Crystal; Case; Functional; Remark; ¹⁷O Fermi contact term [MHz]; Axial component of the ¹⁷O hyperfine tensor, (A∥ − A_iso)/2 [MHz]; ¹⁷O CQ [MHz]; Voronoi spin population of the atom [electrons]
monoclinic hafnium dioxide; In on the Hf site paired with Y on the Hf site, charge -1, spin 1/2, about C1 symmetry, nucleus: O with 2 Hf at 2.10 to 2.13 Å and 1 In at 2.50 Å, with the most spin; PBEsol on HSE06 geometries; this charge is never the stable one; -21.9; -84.6; -9.51; 0.567